Calculated properties

Ca$_2$Pt$_2$In(010) surface [C2/c, no. 15] (thickness t = 5.6 Å) was studied in MACE-MPA-0 (machine-learned potential), where its surface energy σ equals 0.76 J/m2.
Sb substituting for Ge in Mn2Co3Ge [P-3m1] (1 in 6) was studied in DFT (PBEsol), where its substitution energy E$_{sub}$ equals 0.91 eV.
YSc$_4$N$_5$(100) surface [C2/m, no. 12] (thickness t = 9.3 Å) was studied in DFT (PBEsol), where its CBM depth below vacuum equals 3.20 eV.
terbium oxychloride(100) surface [P4/nmm, no. 129] (thickness t = 3.9 Å) was studied in HSE06 hybrid DFT, where its net magnetic moment μ equals 2.00 μB per atom.
Within MS-PBEl, Co$_2$FeGe [Pm$\bar{3}$m, no. 221] (remark: doubtful) is found to have a spin polarization around the Fermi energy of -13.10 %.
Within r2SCAN meta-GGA, Cd$_2$HgSSeTe [C2, no. 5] is found to have a volumetric mass density of 6.158 g cm⁻³, a mean nearest-neighbor separation of 2.646 Å, a length of lattice vector a of 6.221 Å, a lattice constant b of 18.48 Å, a c of 6.231 Å and a β (conventional cell) of 90.05 degrees.
Within EAM (force field), TaFe$_2$Pt(100) surface [I$\bar{4}$m2, no. 119] (thickness t = 7.4 Å) is found to have a surface energy σ of 2.45 J/m2.
Within r2SCAN+SOC, SrIr$_2$SnSb(100) surface [P4/nmm, no. 129] (thickness t = 6.6 Å) is found to have a theoretical band-gap energy of 0.00 eV.
Within r2SCAN meta-GGA, CaAuBiSe$_3$(100) surface [P2$_1$/m, no. 11] (thickness t = 15.1 Å) (remark: doubtful: it includes the strain energy of another functional's geometry) is found to have a surface energy σ of 0.41 J/m2.
barium bismuth oxyborate [P$\bar{1}$, no. 2] was studied in rSCAN, where its theoretical widest gap in the density of states around E$_F$ equals 3.458 eV and its theoretical occupied-unoccupied gap equals 3.458 eV.
HgSb$_2$(110) surface [I4$_1$/amd, no. 141] (thickness t = 10.3 Å) was studied in HSE06 hybrid DFT (remark: doubtful: it includes the strain energy of another functional's geometry), where its surface energy σ equals 0.41 J/m2.
MgRu$_2$Sn$_2$(100) surface [P4/mbm, no. 127] (thickness t = 3.7 Å) was studied in DFT (PBEsol), where its work function equals 4.41 eV.